First-principles data

| crystal | space group | system | functional | remark | result |
|---|---|---|---|---|---|
| monoclinic HfO2 | P21/c | Al on Hf's site next to a vacancy of O, in its lowest form at each charge | HSE | the supercell may bias an open shell's anisotropy; not checked against measurements | lowest eigenvalue of the elastic dipole tensor in charge state 0 (positive for lattice expansion) -11.1 eV; intermediate eigenvalue of the elastic dipole tensor in charge state 0 (positive for lattice expansion) -5.6 eV; largest principal value of the elastic dipole tensor in charge state 0 (positive for lattice expansion) -0.4 eV |
| 4H-silicon carbide | - | oxygen at an interstitial site complexed with nitrogen at an interstitial site (O_i–N_i), charge-state-specific ground-state geometry | DD-r2SCAN | not checked against measurements | minimum eigenvalue of the elastic dipole tensor P(q = +2), electron chemical potential at the VBM (positive for a defect that expands the host) 12.2 eV; middle principal elastic dipole moment at charge +2, Fermi level at VBM (sign convention: positive expands the crystal) 13.4 eV; largest elastic dipole eigenvalue at charge +2, Fermi energy at the valence-band maximum (positive if the lattice expands) 48.9 eV |